DFT results

TiN [P63/mmc], (10-10) surface, 10.1 Å film by r2SCAN meta-GGA -> work function Φ 3.42 eV [experiment: TiN (Fm-3m): work function 4.7 eV]
LiBiI4 [Imma], (110) surface, 12.5 Å film by PBE+D3(BJ) (remark: doubtful: it includes the strain energy of another functional's geometry) -> surface energy 0.21 J m-2
NiClBr [R3m] by PET-OMat-S+D3(BJ) (machine-learned potential) -> cell volume per atom 21.0 Å³ per atom
Ti2NbN3 [I4/mmm] by PET-MAD-S 1.6 (machine-learned potential) -> wavenumber of the lowest-lying optical phonon at the Brillouin zone centre (negative if imaginary) -35.78 1/cm
Ag6ZnSn [Pmm2], neutral Sn-on-Zn antisite, 32-atom cell by SCAN -> DOS near EF (about ±0.4 eV) 0.266 states/eV per atom
ordered CdSe0.2Te0.8 [Cm] by DFT (PBEsol) -> a-axis length 7.868 Å, lattice constant b 4.543 Å, unit-cell parameter c 18.70 Å
GaAlNAs(11-20) surface [P3m1], 7.1-Å-thick slab by DFT (PBEsol) -> ionization potential (IP) 5.00 eV
scandium niobate [P2_1], neutral vacancy on the O sublattice (next to 1 Nb), simulation box of 24 atoms by DFT (PBE) -> maximum host-atom displacement 0.985 Å
Ni3Sn4 [C2/m] by r2SCAN meta-GGA -> shortest interatomic distance d_min 2.535 Å
ordered Hf0.5Ti0.5O2(001) surface [P2_1/c], 10.4-Å-thick slab by MACE-MPA-0 (machine-learned potential) -> surface energy 0.98 J m-2
Ge2PBr, neutral Br vacancy in a sheet, under +2% of biaxial strain in its plane, 32-atom cell by PW91 (remark: doubtful: the moment doesn't fit the electron count, so bands are partly filled on this k-mesh) -> total spin moment ms of the cell 0.537 μB, maximum local spin moment 0.070 μB
MnFe5 [P-3m1], Cr incorporated on the Fe sublattice (next to 6 Fe and 2 Mn), 6.67% Cr doping by DFT (PBEsol) (remark: doubtful) -> a-axis length 3.964 Å, unit-cell parameter c 4.832 Å, average bond length at the dopant site (8 nearest neighbors) 2.426 Å, relative change in mean atomic volume 0.486 %
rh-indium(III) oxide(0001) surface, 9.7-Å-thick slab by SevenNet-0+D3(BJ) (machine-learned potential) -> surface energy 1.27 J m-2
rock salt thorium monosulfide(110) surface, 10.0-Å-thick slab by r2SCAN meta-GGA -> avg. NN distance rNN 2.830 Å, vertical distance between the film's topmost and bottommost nuclei 8.315 Å, shortest interatomic distance d_min 2.779 Å
γ-Ge3N4 [Fd-3m] by DFT (PBEsol) -> cell volume per atom 10.2 Å³ per atom
Ni2Si [Fm-3m], (110) surface, 16.9 Å film by DFT (PBEsol) (remark: doubtful: it includes the strain energy of another functional's geometry) -> surface energy 1.79 J m-2
HfOTe [P3m1], N incorporated on the O sublattice, 11.1% N doping by r2SCAN meta-GGA -> a-axis length 3.534 Å, unit-cell parameter c 5.839 Å, average bond length at the dopant site (3 nearest neighbors) 2.081 Å, relative change in mean atomic volume 1.951 %
TaMoCN(11-20) surface [P3m1], 5.9-Å-thick slab by DFT (PBE) -> avg. NN distance rNN 2.073 Å, vertical distance between the film's topmost and bottommost nuclei 4.189 Å, shortest interatomic distance d_min 2.024 Å
aluminate sodalite Ca4Al6O12S by DFT (PBE) -> a-axis length 9.096 Å
Zr2NbN3 [P-3m1], (10-10) surface, 8.3 Å film by DFT (PBEsol) -> DOS near EF (about ±0.2 eV) 0.559 states/eV per atom
MoReS2Se2 [Cm] by PBE+D3(BJ) -> average spacing between neighboring layers 6.213 Å
HfO2 [P-3m1], Se substituting for O, 1 in 18 by PBE+D3(BJ) (remark: doubtful) -> ΔE_sub 3.52 eV
sodium cobalt oxide(010) surface [Pmmn], 6.5-Å-thick slab by DFT (PBEsol) -> work function Φ 3.79 eV
lutetium fluoride(11-20) surface [P-3m1], 3.9-Å-thick slab by HSE06 hybrid DFT -> calculated direct band gap 9.666 eV